First-principles data

MgZn2-type CdCu₂
functional: r2SCAN
cell volume per atom: 14 Å3/atom

AgCo2GaSe4 [Pmn21]
functional: r2SCAN+rVV10
maximum atomic magnetic moment μ_max: 2.27 μB
Js: 0.00 T
energy of the lowest non-ferromagnetic order relative to the ferromagnetic state: -115 meV per magnetic atom

rhombohedral iron tin fluoride (FeSnF₆) [R3̄, no. 148]
functional: r2SCAN
maximum atomic magnetic moment μ_max: 3.45 μB
Js: 0.00 T

MnAlSi [Fdd2]
functional: r2SCAN
bulk modulus B0: 119 GPa

rhombohedral lithium lutetium niobium oxide (LiLu₂NbO₆) [R3, no. 146]
functional: HSE06
calculated minimum direct energy gap: 5.80 eV
mass density: 7.17 g/cm^3

L12 NbRh₃
functional: PBE
ΔEf: -0.5 eV/atom

tetragonal lithium perchlorate (LiClO₄) [I4̄2m, no. 121]
functional: HSEsol
ΔEf: -0.6 eV/atom
measured: LiClO4 (Pnma): formation enthalpy = -381 kJ/mol, or -0.6581 eV/atom (298.15 K)

orthorhombic lithium hexafluorosilicate (Li₂SiF₆) [P2₁2₁2, no. 18]
functional: HSE06
calculated minimum direct energy gap: 11.03 eV

Cs2BaBr4 [I-42d]
functional: r2SCAN
ΔEf: -2.2 eV/atom

orthorhombic barium cadmium phosphide (Ba₂CdP₂) [Ibam, no. 72]
functional: PBE
cell volume per atom: 31 Å3/atom

SbBr4Cl [Cmcm]
functional: r2SCAN+D4
ΔEf: -0.5 eV/atom

monoclinic intermetallic MgCoAl₂ [P2₁/c, no. 14]
functional: r2SCAN+rVV10
ΔEf: -0.3 eV/atom